First-principles data

crystal & space group & functional & result \\
\hline
Sr$_{4}$Ti$_{5}$Si$_{4}$O$_{22}$ & C2/m & DFT-r2SCAN & hull distance 0.0 meV atom⁻¹; cohesive energy 6.51 eV/atom; mass density 4.11 g cm⁻³ \\
Ca$_{2}$CdI$_{6}$ & C2/m & r2SCAN+rVV10 & hull distance 10 meV atom⁻¹; cohesive energy 3.07 eV/atom; mass density 4.54 g cm⁻³; heat of formation with spin-orbit effects included -1.442 eV/atom \\